{"compound": "beta-LiFePO4", "system": "element: Fe", "method": "PBEsol+U+V (U and V by linear response)", "Eg (PBEsol+U+V) [eV]": 4.63}